bare amorphous HfO2, surface Hf atom (bonded to 6 O, and to O of the adsorbate; 2.0 Å below the adsorbate-free surface's top heavy atom) beside reacted acetylacetone (enol) (split into C5H7O2 (on Hf) and H (on O)), coverage 0.84 per nm² by PBEsol ΔSCF on r2SCAN+rVV10 geometries (remark: its lab check passed, but had no case like this; one small patch, and a learned potential made the glass; other products may be lower; less sure for a transition metal in a compound) => core-level Hf 4f7/2 binding-energy shift (relative to the substrate's own line) 0.13 eV